- La$_2$O$_3$(0001) (hexagonal phase, clean surface), F atom (in F4S; bonded to S; F-S 1.63 Å) of reacted SF6 (split into F4S (on La) and 2 × F (on La)), adsorbed at a surface density of 0.83 × 10¹⁴ per cm²: r2SCAN ΔSCF on r2SCAN+rVV10 geometries (remark: not checked against measurements; other products may be lower) initial-state contribution to the fluorine 1s chemical shift from fluorine bonded to sulfur in SF$_6$ vapour -1.25 eV